Formula  Symmetry  System  Method  Remark  Result
cubic GaSb  Pa-3  +0.8% biaxial strain parallel to (111)  PBEsol  -  density of states within about 0.4 eV of the Fermi level 0.207 states/eV per atom; energy relative to the unstrained cell 0.947 meV/atom; mean in-plane stress, positive in tension 0.786 GPa
trigonal VTi2Si3C6  P3m1  uniaxial strain ε = +1% along [11-20]  optB88-vdW  -  density of states within about 0.4 eV of the Fermi level 0.312 states/eV per atom
tetragonal NbMnNi2  I4/mmm  120° spin-spiral state  PBEsol  -  density of states within about 0.4 eV of the Fermi level 0.994 states/eV per atom; largest spin moment on one atom 1.823 μB; energy relative to the parallel start 125.8 meV per Mn atom
tetragonal LiZrCoPb  P4222  -  PBEsol  -  density of states within about 0.4 eV of the Fermi level 0.525 states/eV per atom; spin polarisation near the Fermi level -23.56 %; largest spin moment on one atom 0.770 μB; energy relative to the F-43m order 169.0 meV/atom
monoclinic C10H4Bi2S2  P21/c  -  r2SCAN+D3(BJ)  -  density of states within about 0.4 eV of the Fermi level 0.088 states/eV per atom
tetragonal La3Cr2N6  I4/mmm  FM spin arrangement  r2SCAN  -  density of states within about 0.4 eV of the Fermi level 0.452 states/eV per atom; spin polarisation near the Fermi level 85.64 %; largest spin moment on one atom 1.627 μB
Mo3AlC2 MAX phase  -  -  r2SCAN  -  density of states within about 0.4 eV of the Fermi level 0.699 states/eV per atom; shear modulus (Hill average) 109.8 GPa; Young's modulus (Hill average) 283.4 GPa; elastic constant C11 363.6 GPa; elastic constant C12 151.4 GPa; elastic constant C13 157.0 GPa
monoclinic Ti2Si2O7  C2/m  +2.25% strain along [010], no Poisson relaxation  PBEsol  -  density of states within about 0.4 eV of the Fermi level 0.478 states/eV per atom; spin polarisation near the Fermi level 79.26 %; largest spin moment on one atom 0.690 μB; energy relative to the unstrained cell 3.502 meV/atom; uniaxial stress, positive in tension 4.192 GPa
orthorhombic MgIn2GaSn2  Ibam  -  r2SCAN+D3(BJ)  doubtful  density of states within about 0.4 eV of the Fermi level 0.336 states/eV per atom
cubic TaTiW2  Pm-3m  -  LDA  -  density of states within about 0.4 eV of the Fermi level 1.162 states/eV per atom
V2TiReS8  Pmm2  Pmm2 order with 0% unlike pairs  HSE06+D3(BJ)  -  density of states within about 0.4 eV of the Fermi level 0.105 states/eV per atom; spin polarisation near the Fermi level 7.68 %; largest spin moment on one atom 1.100 μB
orthorhombic MnFe6Ga6  Immm  -  TM  -  density of states within about 0.4 eV of the Fermi level 0.436 states/eV per atom; spin polarisation near the Fermi level -25.75 %; largest spin moment on one atom 3.713 μB